Simulation summary

orthorhombic In₃AlAs₂Sb₂ (Pmm2, no. 25) by PET-MAD-S 1.6 (machine-learned potential) => lowest optical phonon at the zone centre (negative if imaginary) 38.48 cm⁻¹
TlAlF6 (R-3) by DFT-PBEsol => volume 12.9 Å³ per atom
CsZnP (P-6m2), -0.8% uniaxial strain along [1-100] by hybrid DFT (HSE06) => computed smallest direct gap 1.472 eV, hole mass (harmonic mean over directions) 0.290 m_e, energy relative to the unstrained cell 0.503 meV/atom, uniaxial stress, positive in tension -0.707 GPa
triclinic In₂AlGaSe₆ (P1, no. 1), uniaxial strain ∥ [001]: +2.25% by DFT (r2SCAN) => mean electron mass 0.19 electron masses
D022 niobium trialuminide (I4/mmm, no. 139) by DFT-PBEsol => reflectance at 589 nm 52.97 %, refractive index at 589 nm 4.678, extinction coefficient at 589 nm 2.747, refractive index at 193 nm 1.260, extinction coefficient at 193 nm 3.273
tetragonal Ga₄C₂SSe (I4̄, no. 82), constrained to the Al₄C₂SSe lattice by DFT-PBEsol => mean electron mass 0.31 electron masses
tetragonal Ta₂PdSi₂ (P4/mbm, no. 127) by DFT (r2SCAN) => energy of formation -0.48 eV per atom
Ta3Mo5 (Imm2) by DFT-PBEsol => lowest optical phonon at the zone centre (negative if imaginary) 93.20 cm⁻¹
rhombohedral CuGaSi₂O₆ (R3, no. 146), +1% (0001) biaxial strain by DFT (LDA) => energy relative to the unstrained cell 2.716 meV/atom, mean in-plane stress, positive in tension 5.318 GPa
tetragonal Pb₂CdTe₃ (I4/mmm, no. 139), constrained to the Hg₂CdTe₃ lattice by DFT-PBEsol => density of states within about 0.2 eV of the Fermi level 0.191 states/eV per atom
hexagonal hafnium ditelluride (P6₃mc, no. 186) by MACE-MPA-0 (machine-learned potential) (remark: doubtful: it includes the strain energy of another functional's geometry) => energy of formation -0.85 eV per atom
orthorhombic carbon disulfide (Pbcn, no. 60), at 1.5 gigapascals by DFT (LDA) => enthalpy relative to the P42/mnm structure -12.12 meV/atom
orthorhombic Ba₂MnS₄ (Fmmm, no. 69) by hybrid DFT (HSE06) (remark: not the ground state) => net moment 0.05 μB per atom
rhombohedral B₅SbAs₄ (R3m, no. 160) by r²SCAN-L => computed band gap 0.85 eV
trigonal Gd₂Pd₆In (P3̄m1, no. 164), uniaxial strain ∥ [0001]: +0.75% by DFT (r2SCAN) => spin polarisation near the Fermi level 5.36 %, largest spin moment on one atom 7.091 μB, energy relative to the unstrained cell 0.261 meV/atom, uniaxial stress, positive in tension 0.533 GPa
alpha-NiMoO4 (C2/m), +2.4% biaxial strain in the (100) plane, other dimensions held by DFT-PBEsol (remark: doubtful) => hole mass (harmonic mean over directions) 4.095 m_e